Co₃Pt₇ [C2/m, No. 12] was studied in r²SCAN+rVV10, where its theoretical density equals 18.19 g/cc, its signed distance to the hull of all other phases (positive above) equals 24 meV per atom, its atomization energy per atom equals 5.90 eV per atom and its density of states at the Fermi level equals 0.83 per eV per atom.
Within r2SCAN, a Sr₁₆Rh₈Ta₇SbO₄₈(101) slab [I4/m, No. 87] (remark: may be polar) is found to have a surface energy per unit area of 1.7 J m⁻².
Within r²SCAN0, zircon-type ZrSiO₄ is found to have a magnetic moment per atom of 0.0 μB per atom.
MgTa₂N₃ [P6₃/mcm, No. 193] was studied in r2SCAN, where its theoretical density equals 11.60 g/cc, its signed distance to the hull of all other phases (positive above) equals -64 meV per atom and its atomization energy per atom equals 6.74 eV per atom.